{"formula": "Fe4CoNi11", "sg": "P4/mmm, No. 123", "case": "Pd-on-Ni substitution (site 1 of 4), Pd doping level: 9.09%", "xc": "DFT-LDA", "average DOS within approximately ±0.4 eV of the Fermi level [states/eV per atom]": 0.987, "DOS spin polarization near E_F [%]": -52.55, "net spin magnetisation per cell [Bohr magnetons]": 19.04, "largest atomic spin magnetic moment [Bohr magnetons]": 2.800}
{"formula": "In4NP2As", "sg": "Pmm2, No. 25", "case": "neutral vacant In site (next to 2 As and 2 P), vs. pure elements, 32 atoms/cell", "xc": "r²SCAN+SOC", "remark": "doubtful: it includes the strain energy of another functional's geometry", "energy of formation [eV]": 3.84}